At the r2SCAN level, TaNb4N5 (space group Cm) (-1.5% biaxial strain in the (001) plane) shows a volume of 10.6 Å³/atom.